Simulation summary

Calculations on the short-circuited Cr/PbTiO₃/Cr heterostructure (tetragonal P4mm film, all layers (001)-oriented) (monodomain ferroelectric of 17 cation planes with PbO terminations, bcc chromium epitaxially strained to it, atomically sharp interfaces) with LDA on r2SCAN+rVV10 geometries (remark: not checked against measurements; carriers spilled into the film in r2SCAN+rVV10, so barriers and fields reflect a pinned band edge, not the interface) yield an out-of-plane E-field in the film (negative if depolarizing) of 0.5 MV/cm. Calculations on a short-circuited thin-film capacitor of (001)-oriented P4mm PbZr₀.₅Ti₀.₅O₃ contacted by the VO₂ planes of two SrVO₃(001) electrodes (17 cation planes thick, ending in PbO, ordered alloy, cubic perovskite SrVO3 strained to fit the film, abrupt single-domain model) with RPBE on r2SCAN+rVV10 geometries (remark: not checked against measurements; sensitive to spin; a band edge is near the Fermi level in r2SCAN+rVV10, so carriers may spill into the film) yield an out-of-plane E-field in the film (negative if depolarizing) of -3.3 MV/cm.